intermetallic IrRh7 (space group No. 225) by DFT (PBEsol) → bulk modulus B 308 GPa
Cl3FNbRb2 (space group No. 71) by MACE-MPA-0 (machine-learned potential) → bulk modulus B 23 GPa